Computed values

When Rb<sub>2</sub>TlGaSe<sub>6</sub> (Cm, No. 8) (lattice fixed to that of K<sub>2</sub>TlGaSe<sub>6</sub>) is calculated with r2SCAN (remark: without LO-TO splitting), the maximum zone-center phonon frequency (no LO-TO splitting) is 207 cm^-1.
We ran PBEsol on BaSrMgB<sub>2</sub>S<sub>6</sub> (Cm, No. 8) (+2% biaxial (100) strain at constant perpendicular cell length) (remark: without LO-TO splitting) and found that its maximum zone-center phonon frequency (no LO-TO splitting) is 846 cm^-1.